Calculated properties

orthorhombic LaCo5P3 (Cmcm, No. 63), Cl dopant on a P site (6-fold site), 1 out of 12 by r²SCAN → a 3.588 Å, b-axis length 11.42 Å, cell parameter along the c axis 11.41 Å, mean dopant-site bond length (CN = 6) 2.348 Å, ΔV_atom/V_atom 0.503 %
Nb2WVS8 (Pmm2) by r2SCAN+D3(BJ) → a 3.250 Å, b-axis length 12.16 Å, cell parameter along the c axis 5.645 Å
rhombohedral AcIrH6 (R-3m, No. 166), Ce dopant on an Ac site, 1 out of 4 by GGA-PBEsol → a 4.712 Å, cell parameter along the c axis 11.82 Å, mean dopant-site bond length (CN = 12) 2.535 Å, ΔV_atom/V_atom -2.795 %
trigonal lithium niobate, H dopant on a Li site, 1 out of 14 by r²SCAN → a 5.144 Å, cell parameter along the c axis 13.90 Å, mean dopant-site bond length (CN = 6) 2.347 Å, ΔV_atom/V_atom 0.221 %
omega-phase titanium, substitutional Sn atom (14-fold site), 1 out of 36 by r²SCAN → a 4.580 Å, cell parameter along the c axis 2.819 Å, mean dopant-site bond length (CN = 14) 2.997 Å, ΔV_atom/V_atom 0.311 %
monoclinic Mo4Se5Te3 (Cm, No. 8), S dopant on a Se site (site 1 of 5), dopant: S, 5% by r2SCAN+D3(BJ) → a 27.50 Å, b-axis length 3.382 Å, cell parameter along the c axis 5.854 Å, mean dopant-site bond length (CN = 3) 2.417 Å, ΔV_atom/V_atom -0.386 %
RbNaO (P4/nmm) by r²SCAN → a 4.055 Å, cell parameter along the c axis 6.493 Å [measured: a = 4.093, c = 6.531 Å (anti-PbFCl)]
LaFBrI (R3m), Cl substituting for I, 1 in 7 by r2SCAN+D3(BJ) → a 4.238 Å, cell parameter along the c axis 22.37 Å, mean dopant-site bond length (CN = 6) 2.994 Å, ΔV_atom/V_atom -0.750 %
tetragonal Sc5Pt4Sn (P4/mmm, No. 123) by r²SCAN → a 3.263 Å, cell parameter along the c axis 17.64 Å, calculated density 9.933 g/cm³, mean NN distance 2.871 Å, shortest interatomic distance d_min 2.834 Å
PtNi5Al6 (Pmmm) by r²SCAN → a 2.918 Å, b-axis length 5.776 Å, cell parameter along the c axis 8.690 Å
cubic RuCu3Al8 (Pm-3m, No. 221) by r²SCAN → a 5.778 Å
pyrochlore indium disilicate, Ga dopant on a Si site, 1 out of 8 by r²SCAN → a 9.497 Å, mean dopant-site bond length (CN = 6) 1.960 Å, ΔV_atom/V_atom 2.063 %